Relaxed structures from a DFT study of interstitial O near the interface of Hf0.5Zr0.5O2/SiO2 on Si(001)

They can include metastable forms and reference structures, such as a clean host or a free molecule. Learned potentials proposed many of the starting structures, and made any amorphous part.

A periodic cell (H8Hf34O261Si244Zr32, charge -2), relaxed in HSE06:
579
Lattice="10.8885 10.8885 0 -10.8885 10.8885 0 1.0861 -0.355 38.0228" pbc="T T T"
O -2.542 8.094 0.239
O 2.899 13.601 0.223
Si 2.009 7.028 0.349
Si -1.426 9.275 0.276
O -7.929 13.59 0.29
Si 4.095 14.704 0.311
O -2.482 19.062 0.272
Si -1.321 20.199 0.33
Si 1.646 1.772 0.353
Si 4.145 9.342 0.427
Si -6.836 14.794 0.373
Si 2.084 17.914 0.387
Si -3.669 6.959 0.497
Si -6.738 9.399 0.451
Si 1.683 12.549 0.478
Si -3.546 17.852 0.489
Si -1.672 3.578 0.623
Si -3.375 12.711 0.606
Si 7.578 12.671 0.598
Si -1.641 14.431 0.676
Si 0.266 8.15 1.538
Si -8.036 10.961 1.606
Si 0.319 19.014 1.574
Si 5.698 8.144 1.717
Si -2.403 10.909 1.725
Si 2.904 10.893 1.672
Si 5.728 13.634 1.681
Si -5.181 13.71 1.713
Si 3.087 16.322 1.74
Si 0.142 2.751 1.837
Si -2.554 5.379 1.808
Si 3.01 5.475 1.774
Si -5.22 8.186 1.767
Si 8.537 10.907 1.771
Si -2.495 16.265 1.842
Si 0.164 13.597 1.891
Si -1.077 6.795 2.997
Si -9.298 9.533 3.007
Si 1.556 9.509 3.018
Si 7.07 9.541 3.046
Si 4.331 12.239 3.011
Si -6.588 12.274 2.984
Si -1.033 17.676 3.029
Si 1.563 4.153 3.092
Si -6.506 6.79 3.147
Si 4.372 6.804 3.133
Si -3.83 9.568 3.067
Si 1.611 15.019 3.085
Si -1.05 1.305 3.216
Si -3.923 4.092 3.172
Si -1.081 12.156 3.215
Si -3.91 15.008 3.196
Si -7.933 8.185 4.403
Si -2.456 8.158 4.381
Si 2.95 8.185 4.404
Si -5.241 10.915 4.394
Si 5.68 10.885 4.405
Si -7.938 13.625 4.386
Si 2.975 13.606 4.396
Si -2.441 19.041 4.383
Si -2.497 2.706 4.458
Si 0.22 5.482 4.456
Si -10.585 10.827 4.504
Si 0.284 10.814 4.512
Si -2.499 13.592 4.459
Si 0.268 16.355 4.462
Si -5.207 5.452 4.55
Si -5.217 16.361 4.55
Si -1.134 4.093 5.801
Si 4.279 4.077 5.808
Si -3.8 6.826 5.816
Si 1.597 6.831 5.785
Si -6.568 9.539 5.779
Si -1.124 9.48 5.811
Si 4.315 9.537 5.782
Si -3.88 12.245 5.788
Si 1.635 12.245 5.797
Si 7.024 12.237 5.791
Si -9.249 12.255 5.801
Si -1.115 14.969 5.792
Si 4.289 14.956 5.818
Si -3.8 17.722 5.817
Si 1.611 17.725 5.795
Si -1.116 20.382 5.802
Si 0.241 2.72 7.144
Si 2.935 5.461 7.145
Si -2.5 10.875 7.121
Si 8.4 10.876 7.128
Si -5.227 13.611 7.146
Si 0.248 13.604 7.147
Si 2.947 16.35 7.149
Si -2.475 5.443 7.187
Si 0.236 8.143 7.176
Si -5.197 8.182 7.15
Si 5.691 8.184 7.153
Si -7.909 10.899 7.174
Si 2.979 10.898 7.176
Si 5.672 13.602 7.15
Si -2.467 16.329 7.173
Si 0.237 19.037 7.171
Si -1.144 1.356 8.489
Si -3.866 4.072 8.513
Si 1.585 4.107 8.502
Si -6.564 6.802 8.504
Si 4.318 6.801 8.499
Si -9.293 9.522 8.507
Si -3.834 9.538 8.513
Si 1.595 9.519 8.508
Si 7.055 9.543 8.513
Si -1.147 12.239 8.483
Si -6.549 12.263 8.534
Si 4.34 12.261 8.536
Si -3.865 14.963 8.503
Si 1.591 14.995 8.501
Si -1.119 17.689 8.543
Si -1.118 6.799 8.552
Si 2.974 2.776 9.849
Si 0.191 10.857 9.838
Si 11.081 10.86 9.839
Si -5.218 5.435 9.876
Si 0.231 5.43 9.899
Si 5.668 5.436 9.868
Si -7.913 8.173 9.866
Si -2.498 8.168 9.892
Si 2.973 8.17 9.867
Si 8.39 8.169 9.886
Si -5.171 10.905 9.876
Si 5.718 10.905 9.88
Si -2.519 13.586 9.859
Si 8.371 13.587 9.867
Si 2.979 13.665 9.851
Si 0.233 16.321 9.89
Si 1.58 1.372 11.086
Si 1.582 12.259 11.08
Si -1.185 4.077 11.21
Si -3.879 6.807 11.231
Si 1.605 6.812 11.227
Si 7.006 6.809 11.223
Si -6.513 9.53 11.203
Si 4.374 9.526 11.204
Si -1.183 14.964 11.198
Si 1.606 17.701 11.222
Si 4.334 4.098 11.281
Si -1.162 9.53 11.277
Si 9.726 9.531 11.272
Si -3.842 12.24 11.294
Si 7.046 12.241 11.299
Si 4.336 14.987 11.286
Si 0.187 2.644 12.446
Si -7.902 10.967 12.412
Si 2.985 10.963 12.409
Si 0.191 13.534 12.436
Si -2.536 5.452 12.589
Si 2.98 5.507 12.617
Si -5.19 8.176 12.637
Si 0.236 8.161 12.589
Si 5.695 8.171 12.637
Si -2.534 16.342 12.572
Si 2.981 16.399 12.614
Si 0.238 19.052 12.582
Si -2.541 10.842 12.704
Si 8.347 10.84 12.705
Si -5.195 13.609 12.665
Si 5.695 13.611 12.672
Si 1.541 4.036 13.717
Si -9.206 9.597 13.746
Si 1.683 9.595 13.75
Si 1.544 14.925 13.71
Si -1.146 6.807 13.942
Si -6.596 12.199 13.94
Si -1.089 12.205 13.931
Si 4.292 12.195 13.937
Si 9.793 12.204 13.94
Si -1.146 17.696 13.928
Si -3.862 15.008 14.024
Si 7.022 15.005 14.044
Si -6.624 6.924 14.051
Si 4.265 6.918 14.056
Si -3.872 9.473 14.156
Si 7.015 9.47 14.152
Si 2.628 2.512 15.078
Si 0.053 5.167 15.079
Si 2.631 13.4 15.07
Si 0.056 16.062 15.067
Si 0.57 0.173 15.163
Si -2.16 2.954 15.212
Si -7.598 8.775 15.226
Si 3.291 8.774 15.229
Si -5.777 10.397 15.238
Si 5.112 10.395 15.237
Si 0.572 11.064 15.165
Si -2.154 13.852 15.187
Si -5.032 5.769 15.324
Si 5.863 5.759 15.319
Si -2.639 7.84 15.473
Si 8.249 7.836 15.46
O 1.574 1.381 15.599
O 1.573 12.275 15.597
O -1.039 4.069 15.676
O -1.036 14.965 15.662
O -3.818 6.76 15.776
O 7.073 6.755 15.769
H 0.838 5.79 16.165
H 0.842 16.688 16.151
O 3.031 3.321 16.424
O 3.042 14.209 16.414
O -2.72 13.089 16.513
O 8.171 13.077 16.544
O 0.331 10.246 16.565
H -5.493 10.82 16.638
H 5.398 10.821 16.637
O 0.326 21.129 16.56
O 5.122 5.39 16.719
O 2.508 8.661 16.696
O 5.1 16.313 16.723
O 2.508 19.548 16.694
O -1.964 18.995 16.936
O -1.971 8.11 16.954
Si 1.3 9.368 17.547
Si 1.297 20.253 17.541
O -4.43 14.426 17.905
O 6.467 14.471 17.875
Si 2.567 3.391 17.972
O -0.861 5.937 17.996
Si -3.037 13.61 18.013
Si 7.839 13.627 18.033
Si 2.569 14.275 17.96
O -0.856 16.817 17.979
O 1.052 4.004 18.092
Si 5.306 4.645 18.134
O 1.053 14.883 18.074
Si 5.294 15.552 18.128
Si -1.099 7.526 18.206
O 0.346 8.253 18.221
Si -1.099 18.406 18.189
O 0.346 19.134 18.213
O -1.684 3.502 18.501
O -1.68 14.384 18.486
O 3.814 4.213 18.632
O -8.26 12.802 18.592
O 2.638 12.798 18.58
O 3.81 15.101 18.627
Si -0.401 15.401 18.644
Si -0.405 4.519 18.658
O -8.922 10.27 18.697
O 1.971 10.271 18.704
O -3.425 12.387 18.963
O 7.401 12.449 19.02
O -4.984 5.584 19.306
O 5.936 5.575 19.293
Si -8.852 11.653 19.547
Si 2.047 11.658 19.546
O -1.873 7.782 19.629
O -1.886 18.654 19.605
O 0.525 1.243 19.908
O 0.535 12.142 19.902
O -4.262 10.096 19.982
O 6.593 10.123 20.007
O -0.197 4.765 20.227
O -0.185 15.648 20.212
Si -3.384 11.447 20.266
Si 7.475 11.467 20.295
O 9.071 11.162 20.433
O -1.792 11.158 20.475
Si -4.554 5.223 20.829
Si -4.527 16.12 20.823
O -7.986 11.489 20.887
O 2.913 11.506 20.889
Si -0.555 1.032 21.067
O -3.108 4.576 21.089
Si -0.526 11.934 21.081
O -3.086 15.463 21.099
Si -1.723 8.023 21.235
Si -1.701 18.91 21.204
Hf -4.939 8.827 21.319
Hf 5.962 8.838 21.353
O -5.64 15.099 21.447
O -4.57 6.699 21.514
O 6.356 6.712 21.494
O 5.244 15.077 21.466
O -0.507 19.852 21.541
O -0.559 8.98 21.626
O -3.859 12.125 21.639
O 3.21 5.796 21.681
O 7.047 12.109 21.701
O 3.227 16.67 21.707
Zr -1.213 4.487 21.84
O 4.103 8.265 21.805
Zr -1.181 15.387 21.841
O -0.905 2.426 21.887
O -6.785 8.256 21.915
O -0.871 13.327 21.898
O -3.074 8.602 22.03
O 7.859 8.61 22.027
O -1.61 6.614 22.073
O -1.578 17.509 22.061
O 2.827 3.181 22.18
Si 3.854 4.409 22.206
O 1.522 7.734 22.171
O 2.831 14.055 22.202
Si 3.858 15.28 22.239
O 1.513 18.577 22.193
Si 2.995 7.238 22.369
O 0.131 11.2 22.367
O 10.948 11.171 22.362
Si 2.983 18.092 22.418
O -5.518 10.287 22.59
O 5.39 10.287 22.653
Hf -7.789 11.95 22.808
Hf 3.117 11.96 22.81
Zr 0.645 20.124 23.142
O 0.351 4.829 23.152
Zr 0.667 9.259 23.157
O 0.377 15.696 23.185
O -8.362 9.979 23.279
O 2.573 9.992 23.307
Zr -3.312 17.578 23.346
Zr -3.346 6.667 23.362
Hf -4.341 11.764 23.538
Hf 6.555 11.766 23.608
O 4.857 12.838 23.622
O -6.028 12.854 23.562
O 1.525 1.85 23.701
O 1.571 12.733 23.77
O -4.447 15.966 23.806
O 3.803 4.642 23.856
O -4.458 5.045 23.856
O 3.809 15.512 23.891
O -2.056 15.796 23.941
Hf -0.506 1.562 23.965
O -2.072 4.905 23.955
O 3.333 7.265 24.04
O 5.854 7.674 24.031
Hf -0.473 12.466 23.989
O -2.504 12.882 23.997
O 8.367 12.905 24.034
O -5.051 7.639 24.084
O 3.311 18.12 24.085
Hf 1.805 3.857 24.174
Zr -6.503 9.233 24.153
Zr 4.402 9.251 24.206
Hf 1.821 14.738 24.241
O 0.548 7.858 24.702
O 0.553 18.729 24.707
Zr -0.501 6.051 24.767
O -2.196 7.482 24.805
O 10.577 10.645 24.768
O -0.279 10.659 24.772
Zr -0.49 16.924 24.795
O -2.173 18.361 24.815
O -4.692 10.182 24.899
Hf 5.006 5.971 24.98
O 6.193 10.192 24.999
O -7.227 11.24 25.04
Zr -3.425 14.532 25.002
Hf 5.004 16.838 25.034
O 3.674 11.234 25.134
Zr 7.469 14.54 25.083
O 0.061 3.098 25.257
O 0.092 13.986 25.31
O 1.351 5.504 25.463
O -4.354 12.601 25.515
O 1.364 16.391 25.508
O 6.542 12.617 25.578
Zr -6.395 13.111 25.708
Zr 4.51 13.098 25.792
O 2.664 3.015 25.865
O -5.336 14.944 25.892
O 2.682 13.927 25.966
O 5.546 14.94 25.967
Hf 2.114 7.338 26.057
O -7.232 8.811 26.065
O 3.678 8.788 26.094
Hf 2.117 18.229 26.073
O 6.665 6.315 26.311
O -4.207 6.279 26.351
O 3.725 6.066 26.507
O -2.307 9.788 26.539
O -1.151 6.018 26.634
O 8.579 9.772 26.573
O 3.739 16.971 26.569
O -1.126 16.901 26.664
Hf -2.62 7.616 26.817
Hf 8.27 7.603 26.831
Hf -0.393 10.458 26.832
Hf 10.483 10.466 26.823
Zr -4.11 10.65 26.771
O 1.411 0.792 26.852
O 1.243 9.148 26.915
Zr 6.769 10.619 26.893
O 1.435 11.691 26.909
O -2.923 14.68 26.875
O 1.215 20.017 26.922
O -2.94 3.773 26.982
Zr -7.929 10.487 26.977
Zr 2.974 10.481 26.997
O -0.976 12.381 27.076
O 9.877 12.382 27.087
Hf 0.864 2.727 27.162
Hf 0.903 13.624 27.244
O -6.22 11.769 27.302
O 4.694 11.779 27.409
O -4.386 8.81 27.59
O 6.574 8.766 27.698
Zr -4.416 4.957 27.949
Zr -4.44 15.829 27.867
O 1.854 6.893 28.071
O -0.966 7.958 28.052
O 1.88 17.79 28.119
O -0.979 18.803 28.113
O -0.536 3.96 28.226
O -3.677 12.066 28.155
O 7.263 12.053 28.235
O 2.205 3.734 28.284
O -0.551 14.831 28.281
Hf -2.071 13.408 28.398
O -6.035 14.563 28.369
O 2.215 14.68 28.413
Zr 3.3 5.455 28.505
Hf 8.868 13.427 28.482
O 4.892 14.562 28.482
O -2.917 6.238 28.595
Zr 3.328 16.381 28.572
O -2.938 17.11 28.577
Hf -0.985 5.888 28.805
Hf -1.004 16.767 28.832
O -5.703 6.433 28.912
O 5.162 6.364 28.87
O -8.193 9.755 28.944
O 10.548 10.322 28.896
O -0.315 10.365 28.89
O 2.702 9.746 28.967
Zr 0.761 8.542 29.053
Zr -5.384 12.788 29.134
Zr 0.765 19.399 29.059
O 0.76 1.868 29.342
Zr 5.602 12.82 29.26
Hf -5.123 8.372 29.44
O 0.915 12.765 29.416
O -3.629 14.437 29.362
Hf 5.828 8.214 29.54
O 7.26 14.359 29.483
O -5.53 10.495 29.594
O 5.458 10.399 29.68
O -7.282 12.403 29.783
O 3.755 12.389 29.968
Hf 2.205 2.964 30.205
O 0.097 6.959 30.153
O -1.68 12.751 30.239
O 0.111 17.807 30.197
O 2.709 5.067 30.322
Hf 2.346 13.838 30.304
O 9.173 12.753 30.367
O -3.542 8.377 30.478
O 2.968 15.974 30.459
Hf 3.675 10.341 30.564
Hf -7.273 10.434 30.573
Zr 10.785 11.343 30.632
Zr -0.06 11.401 30.651
O -1.445 4.649 30.76
O 7.252 7.941 30.763
O 4.386 8.422 30.899
O 0.725 9.392 30.948
O 0.779 20.219 30.949
O -6.468 8.559 30.956
O -1.413 15.529 30.963
O -5.118 13.361 31.108
O 5.813 13.426 31.326
Zr -3.098 14.196 31.391
Zr 7.872 14.086 31.527
O 1.782 0.824 31.629
O 0.918 3.665 31.641
O 1.918 11.79 31.688
O 1.053 14.65 31.674
O 3.373 3.277 32
Si -0.401 4.513 31.981
Si -3.231 8.5 32.061
Si -0.311 15.398 32.131
O -3.818 4.935 32.194
Hf 0.188 7.888 32.241
O 3.475 14.252 32.2
O 2.19 7.302 32.312
O -1.816 7.864 32.318
Si 7.611 8.181 32.322
O 9.711 10.819 32.253
O -3.933 15.698 32.322
O 2.399 18.121 32.33
Hf 0.231 18.778 32.285
O -1.059 11.077 32.373
O -6.705 11.787 32.409
Si -6.176 13.355 32.359
Zr 2.472 5.228 32.472
O -3.458 10.024 32.534
O -1.74 18.686 32.492
O 0.186 5.834 32.645
O 4.3 5.942 32.572
O 7.316 9.749 32.641
O 3.21 9.823 32.632
O -3.081 12.702 32.612
Si 4.81 13.473 32.615
Zr 2.526 16.103 32.55
O 7.718 12.465 32.691
O 0.362 16.741 32.723
O -4.452 7.638 32.817
O -7.862 9.789 32.808
O 4.268 11.977 32.936
Hf 3.993 7.809 32.959
Hf -6.82 8 32.994
Si 8.306 11.001 33.022
Si -2.516 11.265 33.044
Si 2.756 11.32 33.025
Si -8.217 11.354 32.966
O 4.72 16.848 32.975
O -1.187 3.588 33.119
Si -4.53 5.978 33.164
O 6.474 7.31 33.22
O -0.867 14.49 33.358
Si 6.65 5.657 33.657
O -5.569 13.728 33.73
O 5.471 14.158 33.944
O 0.208 8.78 34.021
O 0.447 19.716 34.043
O 2.202 1.085 34.33
O 2.26 5.279 34.441
O 2.041 11.542 34.427
O -2.799 16.598 34.41
O 2.497 16.189 34.515
O -3.739 5.912 34.594
O 5.647 5.016 34.729
O 8.373 10.925 34.657
O -2.681 11.263 34.662
Si -0.858 3.487 34.772
O 3.406 7.599 34.859
O 3.67 18.525 34.908
Si -0.537 14.374 34.967
O 0.684 3.017 35.106
O -1.295 4.938 35.328
O 8.912 13.377 35.344
O 0.939 13.723 35.265
Si -5.615 14.358 35.316
O -1.662 7.502 35.368
Si 2.16 2.276 35.465
O 3.57 3.045 35.455
Si -2.427 6.092 35.549
Si 2.395 6.488 35.489
Si -0.173 8.196 35.459
O 3.658 13.255 35.484
Si 5.241 13.619 35.478
Si 2.662 17.415 35.549
O -1.278 18.418 35.503
Si 0.139 19.198 35.528
O 6.35 12.435 35.611
Si 2.144 12.677 35.584
O -1.713 13.495 35.575
O -0.639 15.854 35.613
Si -1.864 16.932 35.648
Si 7.955 12.111 35.657
Si -2.967 12.473 35.709
O -4.37 13.23 35.685
O 0.92 7.08 35.841
O 1.274 18.138 35.938
O -0.132 9.274 36.711
O 5.527 14.626 36.734
O 0.091 20.257 36.793
O 2.028 1.464 36.888
O 5.368 4.079 36.92
O 2.816 5.924 36.967
O 2.03 11.975 37.042
O 3.054 16.765 36.994
O -2.715 16.853 37.036
O -3.018 6.002 37.066
H 5.855 9.591 37.244
O 8.276 11.668 37.168
O -2.765 11.795 37.173
H -0.126 3.638 37.306
H -4.99 9.602 37.266
H 0.002 14.504 37.409
O -6.736 7.908 38.016
O 4.132 7.874 37.986
